When Ca2Pt2Cd in Immm (monocrystalline with (001) top facet, current flow in the plane of that facet and normal to [100], zero surface specularity) is calculated with r2SCAN + a Boltzmann size-effect model (remark: not checked against measurements; its bulk resistivity comes from a calculation that missed its lab check), the resistivity of a 5 nm wide square wire at 295 K is 30.4 μΩ cm, the resistivity of a 10 nm wide square wire at 295 K is 20.8 μΩ cm and the resistivity of a 20 nm wide square wire at 295 K is 15.7 μΩ cm.
When AlH2(Me-amd) adsorbed on Al/Rh-terminated RhAl(110) (Me-amd: N,N'-dimethylacetamidinate) is calculated with detailed balance with unit sticking on RPBE//rev-vdW-DF2 (remark: the same calculation in rev-vdW-DF2 missed its lab check on binding energies), the desorption rate constant at 400 °C, log10(k/s⁻¹) is -1.4.
We ran optB88-vdW//rev-vdW-DF2 on the reaction Ti(N(CH3)2)3(Cp)* → Ti(cyclo[CCHCHCHCH])(N(CH3)2)3* + H* on Si/Ti-terminated C54-TiSi2(131) (axes a < b < c) (remark: this method puts whole depositions too far uphill; an adsorbate's ring lies on the surface, and has nearly left its metal) and found that its reaction energy for separately adsorbed reactants and products is -0.61 eV.
We ran DFT (PBEsol) on the band of the umbrella of CH3 bonded to Si (2 modes per cell) at the reacting site before the step O-H* + O-SiMe2(NMe2)* → (O)2SiMe2* + HNMe2 (earlier: SiMe2(NMe2)2 binds at O-H and loses NMe2 as HNMe2) on hydroxylated α-Al2O3(0001), with 15.3 bridging OH per nm² (1.4 nm² cell) (remark: such values missed their lab check in r2SCAN+rVV10) and found that its intensity-weighted centroid of the harmonic frequencies is 1187 cm⁻¹.
We ran G₀W₀@r2SCAN + r2SCAN+rVV10 relaxation energies on a substitutional gold impurity at the arsenic site (AuAs) in alpha-As2Se3 (site 4e (3 × Se, mean bond length 2.43 Å)) (remark: spin-orbit coupling matters here, and is left out; less sure for a partly filled d or f shell; not converged with the cell's size; not checked against measurements) and found that its (−1/−2) double acceptor level above the valence band is 1.55 eV.
When a Cl atom (bonded to Si of the surface) of reacted ZrCl4 (split into Cl3Zr (on Si) and Cl (on Si)) on bare Si(111), with adatoms and rest atoms (2×2) (coverage 0.65 per nm²) is calculated with PBEsol ΔSCF on r2SCAN+rVV10 geometries (remark: its lab check passed, but had no case like this; the real surface's full reconstruction is left out; other products may be lower), the EB(Cl 2p3/2) (adsorbate-free surface E_vac = 0, calibrated to one experimental line) is 203.87 eV.
We ran TASK on r2SCAN geometries on hexagonal ZnO (P63mc) with Re substituting for 2.78% of the Zn atoms (1.2×10²¹ cm⁻³) (dopants neutral and periodically arranged, cell fixed at undoped r2SCAN, Wyckoff site symmetry 1, no SOC) (remark: not checked against measurements; another form is close in energy, and other methods may prefer it) and found that its mean energy of the majority-spin Re d level in the conduction band above the valence band edge is 3.26 eV, its bottom of the majority-spin Re d level in the conduction band, above the valence band edge is 3.22 eV, its top of the Re d level for majority spin inside the conduction band, VBM-referenced is 3.42 eV, its fractional occupation of the majority-spin Re d level in the CB is 0.0 % and its share on Re of the majority-spin Re d level in the conduction band is 57 %.
When the reaction Ir(C2H4)2(acac)* → Ir(C2H4)(acac)* + C2H4* on Ir(211) precovered with 2.2 B per nm² (1.82 nm² cell, acac: acetylacetonate) is calculated with optB88-vdW//rev-vdW-DF2 (remark: the same calculation in rev-vdW-DF2 missed its lab check on clean surfaces' barriers; it may split as it lands; DFT didn't follow the whole path), the intrinsic activation energy of the surface step, from the adsorbed reactant is 0.19 eV.
When the reaction Si-O + HCl → Si-Cl + H-O of one molecule with one Si-O bond in non-crystalline Si4O5N2 (one site picked for a low-lying TS, d(Si–O) = 1.63 Å, ∠Si–O–Si = 131°, attacked Si bound to 3 O + 1 N, leaving O to 2 Si) is calculated with PBE0-D3(BJ) on r2SCAN+rVV10 geometries (remark: barely checked against measurements; a learned potential made the glass; probably about 0.2 eV too low, to judge by coupled cluster on molecules; the attacked bond doesn't fully break), the energy of the transition state with respect to the separated reactants (free molecule and glass) is 0.47 eV and the reaction barrier measured from the molecule's most stable state beside the bond is 0.91 eV.
We ran DFT (r2SCAN) on an O atom (bonded to 1 In, 1 Ga and 1 Zn; 3.02 Å from the defect) at an O vacancy holding one H (charge -1; as H on metal; the missing O was bonded to 1 In, 1 Ga and 1 Zn; nearest metals Zn at 1.7 Å, In at 2.0 Å, Ga at 2.6 Å, Ga at 3.4 Å and Ga at 3.6 Å) in a-InGaZnO4 (cooling rate 3 K/ps) (remark: not checked against measurements; a learned potential made the glass; metals trap two of the electrons, and in HSE06 such forms are almost never as stable as charge +1; without the cell's charged background, about 0.2 eV higher per unit of positive charge; with the core hole its sign may differ) and found that its initial-state contribution to the O 1s binding energy shift from the average over O atoms in the defect-free film is -0.35 eV and its initial-state O 1s core-level binding energy shift relative to the same atom in the defect-free structure is 0.04 eV.
We ran rev-vdW-DF2 on *MoBr4 → *MoBr3 + *Br on Mo(110) predosed with aluminum to 14.3 atoms nm⁻² (surface cell area 1.12 nm²) (remark: this method missed its lab check on clean surfaces' barriers; the clean surface's value is doubtful) and found that its coverage-induced shift of the transition-state energy from its clean-surface value, both relative to the gas phase is 2.79 eV.
When the band of the Hf-O stretch of OH bonded to Hf (mixed with the bend of OH bonded to Hf; the 3rd highest in wavenumber of 3 such; 2 modes per cell) at the reacting site before the step Hf-O-H* + SiCl4 → Hf-O-SiCl3* + HCl (earlier: HfCl4 binds at O-H and loses Cl as HCl, then H2O replaces the grafted group's Cl with OH, releasing HCl (three times)) on α-cristobalite SiO2(101) with 4.9 single silanols per nm² (1.6 nm² cell) is calculated with DFT (PBEsol) (remark: such values missed their lab check in r2SCAN+rVV10), the intensity-weighted centroid of the harmonic frequencies is 532 cm⁻¹.